DFT results

ordered Ge$_{0.2}$Si$_{0.8}$ (space group R3m), +0.75% (0001) biaxial strain / GGA-PBEsol / ε$_{⊥}$ (normal to the (0001) plane) -0.314 %